Calculated properties

According to r2SCAN+D3(BJ), a Ga atom occupying an In lattice site (8-fold site) in Ca3Zn8In3 [C2/m] (1 out of 6) has a substitution energy E_sub of 0.00 eV.